When substitutional zirconium on the hafnium site neighboring an oxygen self-interstitial in monoclinic HfO2 (P21/c) (charge state -1, total spin 1/2, approximate point group C1) is calculated with PBEsol on HSE06 geometries (remark: this charge is never the stable one), the net spin on all the Hf atoms is -0.02 electrons, the net spin on all the O atoms is 1.02 electrons and the net spin on all the Zr atoms is 0.00 electrons.